Task: estimate the rVV10 result for HfSe2 (hafnium diselenide) in R-3m.
Answer: unit-cell parameter a 3.797 Å, cell length c 19.04 Å, mass per unit volume 7.053 g/cm³ and average nearest-neighbor distance ⟨dNN⟩ 2.706 Å
Experimentally, HfSe2 (P-3m1) has a density of 7.46 g/cm³.

Task: estimate the DFT (r2SCAN) result for NaAg2InCl6 in R3 (biaxially strained by -3% in the (0001) plane).
Answer: unit-cell parameter a 6.605 Å, cell length c 18.90 Å, mass per unit volume 3.952 g/cm³, average nearest-neighbor distance ⟨dNN⟩ 2.573 Å, minimum first-shell coordination distance d_min of Cl 2.523 Å and first-shell Cl bond distance (max.) 2.883 Å

Task: estimate the DFT (r2SCAN) result for VIr3 in P63/mmc.
Answer: unit-cell parameter a 5.425 Å, cell length c 4.324 Å, mass per unit volume 18.91 g/cm³, average nearest-neighbor distance ⟨dNN⟩ 2.665 Å and minimum nearest-neighbour distance for Ir 2.665 Å

Task: estimate the DFT (r2SCAN) result for Ca2Mg2AsS2Cl in Imm2.
Answer: unit-cell parameter a 5.480 Å, unit cell dimension b 5.689 Å, cell length c 11.21 Å, mass per unit volume 2.882 g/cm³ and average nearest-neighbor distance ⟨dNN⟩ 2.671 Å

Task: estimate the hybrid DFT (HSE06) result for Ag2CdGeS4 in I-4 (biaxially strained by +0.75% in the (001) plane).
Answer: unit-cell parameter a 5.863 Å, cell length c 10.90 Å, mass per unit volume 4.689 g/cm³, average nearest-neighbor distance ⟨dNN⟩ 2.360 Å, minimum first-shell coordination distance d_min of Ag 2.557 Å and first-shell Ag bond distance (max.) 2.622 Å
In the lab, unstrained Ag2CdGeS4 (orthorhombic, Pmn2_1, Pmn21) shows a density of 4.8334 g/cm³ (X-ray density).

Q: What does r2SCAN+rVV10 give for WMoSSe3 in Pmn21?
A: The unit-cell parameter a is 3.268 Å, the unit cell dimension b is 5.660 Å, the cell length c is 12.99 Å, the mass per unit volume is 7.582 g/cm³ and the average nearest-neighbor distance ⟨dNN⟩ is 2.469 Å.

Task: estimate the DFT (r2SCAN) result for Li2Ba2ZrS5 in C2/m (biaxially strained by +0.5% in the (001) plane).
Answer: unit-cell parameter a 13.72 Å, unit cell dimension b 4.048 Å, cell length c 9.673 Å, mass per unit volume 3.798 g/cm³, average nearest-neighbor distance ⟨dNN⟩ 2.552 Å and minimum first-shell coordination distance d_min of Zr 2.534 Å

Task: estimate the hybrid DFT (HSE06) result for BaCuBSe3 in C2/m (at 6 GPa).
Answer: unit-cell parameter a 11.29 Å, unit cell dimension b 6.731 Å, cell length c 7.838 Å, mass per unit volume 5.746 g/cm³ and average nearest-neighbor distance ⟨dNN⟩ 2.204 Å

Task: estimate the rVV10 result for NaTaOCl4 in C2 (biaxially strained by -0.8% in the (100) plane).
Answer: unit-cell parameter a 12.40 Å, unit cell dimension b 3.849 Å, cell length c 6.815 Å, mass per unit volume 3.849 g/cm³, average nearest-neighbor distance ⟨dNN⟩ 2.362 Å and minimum first-shell coordination distance d_min of O 1.923 Å

Q: What does DFT (r2SCAN) give for TiNbAl6 in P4/mmm?
A: The unit-cell parameter a is 3.825 Å, the cell length c is 8.593 Å, the mass per unit volume is 3.999 g/cm³ and the average nearest-neighbor distance ⟨dNN⟩ is 2.704 Å.

Q: What does DFT (r2SCAN) give for In2Ga2PSb3 in Cm (at 4.5 GPa)?
A: The unit-cell parameter a is 14.14 Å, the unit cell dimension b is 4.267 Å, the cell length c is 7.392 Å, the mass per unit volume is 5.787 g/cm³, the average nearest-neighbor distance ⟨dNN⟩ is 2.507 Å and the minimum first-shell coordination distance d_min of Ga is 2.322 Å.

Task: estimate the hybrid DFT (HSE06) result for AgHg2AlTe4 in I-42m (at 1.5 GPa).
Answer: unit-cell parameter a 6.407 Å, cell length c 12.46 Å, mass per unit volume 6.794 g/cm³ and average nearest-neighbor distance ⟨dNN⟩ 2.682 Å